Simulation summary

sinoite (disilicon dinitride oxide), vanadium diffusing interstitially, path: the lowest for long-range travel along one line, charge +2 | r2SCAN (remark: not checked against measurements) | activation barrier for hopping 0.70 eV
iridium monosilicide in Pnma, indium diffusing interstitially, b is the shortest and c the longest lattice vector | optB86b-vdW on r2SCAN geometries (remark: not checked against measurements) | migration barrier Em (∥ [010]) 2.16 eV | migration barrier in all three dimensions 2.58 eV | solution energy at the highest saddle point, relative to bulk In 4.90 eV
diffusion of the pair of substitutional Cu and a vacancy on Al sites along the coincidence interface of Al3Sc(111) with O-terminated α-quartz SiO2(0001), periodic interface cell with 3:4 surface cells, 30° between the lattices, SiO₂ strain 1.7% × 1.7% | RPBE (remark: the same calculation in r2SCAN missed its lab check; an idealized interface; a lower structure may exist) | [101̄] migration barrier 1.75 eV | [1̄21̄] migration barrier 1.75 eV | excess migration barrier over bulk for the easiest direction 0.74 eV | migration barrier in the easiest direction minus the bulk's, plus the segregation energy -1.38 eV
Ti₂AlN in P6₃/mmc, lithium diffusing interstitially | PBEsol on r2SCAN geometries (remark: not checked against measurements; a structure wasn't relaxed in its final electronic state) | activation energy for migration within the (001) plane 0.55 eV | upper-bound activation energy for migration in three dimensions 4.06 eV | solution energy at the highest saddle point, relative to bulk Li 2.49 eV
tantalum diboride in P6/mmm, zinc diffusing interstitially | RPBE on r2SCAN geometries (remark: not checked against measurements) | migration barrier in all three dimensions 3.89 eV | solution energy at the highest saddle point, relative to bulk Zn 11.19 eV | energy of the true interstitial relative to the lowest-energy configuration, in which it occupies a host site 3.62 eV | activation energy for migration as a true interstitial, with no stop on a host atom's site 0.27 eV
diffusion of the interstitial C along the coincidence interface of tetragonal MoSi2(110) with Ti-terminated TiN(111), periodic interface cell with 4:9 surface cells, 0.1° between the lattices, TiN strain 0.9% × 0.6% | r2SCAN (remark: this method missed its lab check; an idealized interface) | [1̄11] migration barrier 2.22 eV | in-plane diffusion barrier ⊥ [1̄11] 2.22 eV | excess migration barrier over bulk for the easiest direction 1.70 eV | migration barrier in the easiest direction minus the bulk's, plus the segregation energy -1.98 eV
diffusion of the interstitial C along the Σ5 (310)[001] symmetric tilt grain boundary in fluorite CoSi2 | r2SCAN (remark: not checked against measurements) | [001] migration barrier 1.66 eV | [13̄0] migration barrier 2.30 eV
WC in P-6m2, Os migration by the interstitial mechanism | r2SCAN (remark: not checked against measurements) | activation energy for migration within the (001) plane 0.91 eV | upper-bound activation energy for migration in three dimensions 3.76 eV | solution energy at the highest saddle point, relative to bulk Os 12.92 eV
cubic scandium sesquioxide, germanium diffusing interstitially, path: the lowest for long-range travel, charge +4 | PBEsol (remark: not checked against measurements) | activation barrier for hopping 1.74 eV | volume of migration, defined as +∂Em/∂p 5.8 Å^3 | strain derivative of the migration barrier for biaxial strain in the (001) plane (tensile positive), minimum over orientations -264 meV/% | strain derivative of the migration barrier for biaxial strain in the (001) plane (tensile positive), maximum over orientations 55 meV/% | lower limit over orientations of the slope of hopping barrier versus tensile strain, uniaxial loading along [110] -184 meV/% | (∂Em/∂ε)_max over orientations, uniaxial stress along [110], tension positive 100 meV/%
tantalum(III) nitride in P6̄2m, vacancy-assisted sodium migration, substitutional on the Ta site, paired with V_Ta | PBEsol on r2SCAN geometries (remark: not checked against measurements; activation energies built on it missed their lab check) | activation energy for migration within the (001) plane 4.10 eV | upper-bound activation energy for migration in three dimensions 4.53 eV | E_saddle,max (solute hops) − E_min (solute–vacancy pair) 1.35 eV
zirconium disilicide in Cmcm, niobium diffusing interstitially, unit cell chosen so that c < a < b | r2SCAN (remark: not checked against measurements) | migration barrier Em (∥ [100]) 1.93 eV | activation energy for migration within the (010) plane 2.06 eV | upper-bound activation energy for migration in three dimensions 4.50 eV | solution energy at the highest saddle point, relative to bulk Nb 4.36 eV
diffusion of the pair of substitutional Ta and a vacancy on Si sites in bulk C11b MoSi2 | RPBE (remark: not checked against measurements) | barrier to migration 1.15 eV
diffusion of the Al self-interstitial along the (112)[1-10] symmetric tilt grain boundary in θ-CuAl2 | r2SCAN (remark: not checked against measurements; the defect's lowest form includes an antisite, and might come apart) | [11̄0] migration barrier 1.10 eV
RhSi in Pnma, Y migration by the vacancy mechanism, on Rh's site, paired with a vacancy of Rh, axes b < a < c | r2SCAN (remark: not checked against measurements; an upper bound; activation energies built on it missed their lab check) | migration barrier Em (∥ [010]) 2.38 eV | upper-bound activation energy for migration in three dimensions 2.93 eV
titanium carbosilicide in P6₃/mmc, vacancy-assisted beryllium migration, substitutional on the Si site, paired with V_Si | optB86b-vdW on r2SCAN geometries (remark: not checked against measurements; activation energies built on it missed their lab check) | activation energy for migration within the (001) plane 0.81 eV | E_saddle,max (solute hops) − E_min (solute–vacancy pair) 0.71 eV
TiTaN₂ in I4₁/amd, vacancy-assisted zinc migration, ordered alloy, substitutional on the N site, paired with a N vacancy | r2SCAN (remark: not checked against measurements; activation energies built on it missed their lab check) | migration barrier Em (∥ [010]) 2.66 eV | upper-bound activation energy for migration in three dimensions 2.74 eV | E_saddle,max (solute hops) − E_min (solute–vacancy pair) 1.78 eV
columbium in Im3̄m, vacancy-assisted lanthanum migration, substitutional on the Nb site, paired with V_Nb | r2SCAN (remark: not checked against measurements) | migration barrier in all three dimensions 1.50 eV | E_saddle,max (solute hops) − E_min (solute–vacancy pair) 1.50 eV | binding energy of the solute–vacancy pair (positive values mean binding) 1.38 eV
substitutional Zn–V_Ru pair diffusion along the Σ3 (112)[11̄0] symmetric tilt grain boundary in CsCl-type RuAl | RPBE (remark: not checked against measurements; a path might leave an antisite behind) | [111̄] migration barrier 2.93 eV | excess migration barrier over bulk for the easiest direction 0.11 eV | migration barrier in the easiest direction minus the bulk's, plus the segregation energy -0.54 eV
HfN in Fm-3m, Be migration by the interstitial mechanism | RPBE on r2SCAN geometries (remark: not checked against measurements) | migration barrier in all three dimensions 1.82 eV | solution energy at the highest saddle point, relative to bulk Be 6.43 eV | energy of the true interstitial relative to the lowest-energy configuration, in which it occupies a host site 0.53 eV | activation energy for migration as a true interstitial, with no stop on a host atom's site 1.29 eV
vanadium(III) nitride in P6̄m2, vacancy-assisted osmium migration, on the V sublattice, in a pair with one V vacancy | r2SCAN (remark: not checked against measurements; activation energies built on it missed their lab check) | migration barrier Em (∥ [001]) 3.00 eV | upper-bound activation energy for migration in three dimensions 4.13 eV | E_saddle,max (solute hops) − E_min (solute–vacancy pair) 2.31 eV
niobium diboride in P6/mmm, gold diffusing interstitially | PBEsol on r2SCAN geometries (remark: not checked against measurements; a lower path may be missing) | activation energy for migration within the (001) plane 4.01 eV | upper-bound activation energy for migration in three dimensions 4.55 eV | solution energy at the highest saddle point, relative to bulk Au 13.05 eV | activation energy for migration as a true interstitial, with no stop on a host atom's site 0.08 eV
molybdenum monocarbide in P6̄m2, molybdenum vacancy migration, native-atom diffusion, not impurity diffusion | HSE06 on r2SCAN geometries (remark: not checked against measurements; a hybrid on so coarse a k-mesh is unreliable in a metal; activation energies built on it missed their lab check) | migration barrier in all three dimensions 3.12 eV
Ta₄N₃ in I4/mmm, chromium diffusing interstitially, vacancy-ordered B1 superstructure | r2SCAN (remark: not checked against measurements; the ideal crystal is unstable in this method; a lower path may be missing) | migration barrier in all three dimensions 2.39 eV | solution energy at the highest saddle point, relative to bulk Cr 8.67 eV
zirconium(III) nitride in Fm3̄m, vacancy-assisted iron migration, substitutional on the N site, paired with V_N | RPBE on r2SCAN geometries (remark: not checked against measurements; activation energies built on it missed their lab check) | migration barrier in all three dimensions 2.49 eV | E_saddle,max (solute hops) − E_min (solute–vacancy pair) 1.95 eV